Calculated properties

rev-vdW-DF2 predicts that the band of the O-H stretch of weakly hydrogen-bonded OH bonded to Si (the lower in wavenumber of 2 such; 2 modes per cell) at the reacting site before the step O-H* + MoCl5 → O-MoCl4* + HCl on α-cristobalite SiO<sub>2</sub>(101) slab bearing 4.9 single silanols (≡Si-OH) per square nanometer of surface (supercell cross-section 1.6 nm²) (remark: not checked against measurements) has a per-cell infrared absorption intensity for light polarized normal to the surface of 34 km/mol.